First-principles data

ωB97M-V//r2SCAN+rVV10 predicts that the reaction Sn(SCH3)2* + 2 F* → Sn vacancy + SnF2(SCH3)2(g) at a top Sn atom (originally bonded to 6 F) on SnF4(001) (1.65 nm² cell) (remark: not checked against measurements; a state may be metastable) has a ΔE_des of the etch product of 3.92 eV.

HSE06-D3(BJ)//r2SCAN+rVV10 gives the reaction Zn(OH)* + Cl* → Zn vacancy + ZnCl(OH)(g) at a top Zn atom (originally bonded to 4 Cl) on δ-ZnCl2(100) (1.82 nm² cell) (remark: not checked against measurements) a ΔE_des of the etch product of 3.15 eV.